{"compound": "monoclinic HfO2", "space_group": "P21/c", "system": "Si on Hf's site next to Zr on Hf's site, charge -1, spin 1/2, about C1 symmetry, nucleus: O with 1 Si at 1.67 Å and 2 Hf at 2.11 to 2.19 Å, 1.67 Å from the atom with the most spin", "method": "DFT-HSE06", "¹⁷O principal hyperfine coupling constant (smallest in magnitude) [MHz]": -54.5, "principal component of A(¹⁷O) with the second-largest magnitude [MHz]": -55.9, "¹⁷O principal hyperfine coupling constant (largest in magnitude) [MHz]": -81.2, "core spin-polarisation contribution to A_iso(¹⁷O) [MHz]": 5.45}
{"compound": "monoclinic zirconium oxide", "system": "Sc-on-Zr substitution (ScZr), charge +1, spin 1, about C1 symmetry, nucleus: O with 2 Zr at 2.04 to 2.08 Å and 1 Sc at 2.17 Å, 2.57 Å from the atom with the most spin", "method": "DFT-HSE06", "remark": "a lower, rearranged state exists", "¹⁷O principal hyperfine coupling constant (smallest in magnitude) [MHz]": -0.04, "principal component of A(¹⁷O) with the second-largest magnitude [MHz]": -0.48, "¹⁷O principal hyperfine coupling constant (largest in magnitude) [MHz]": -20.6, "core spin-polarisation contribution to A_iso(¹⁷O) [MHz]": 5.82}
{"compound": "θ-aluminium oxide", "system": "Si-vacancy pair (SiAl–VO), charge 0, spin 1/2, on the Al site with 4 O at a mean 1.77 Å and the O site with 3 Al at a mean 1.79 Å, about C1 symmetry, nucleus: O with 3 Al at 1.75 to 1.88 Å, 1.87 Å from the atom with the most spin", "method": "DFT-HSE06", "¹⁷O principal hyperfine coupling constant (smallest in magnitude) [MHz]": -39.0, "principal component of A(¹⁷O) with the second-largest magnitude [MHz]": -39.0, "¹⁷O principal hyperfine coupling constant (largest in magnitude) [MHz]": -59.4, "core spin-polarisation contribution to A_iso(¹⁷O) [MHz]": 4.78}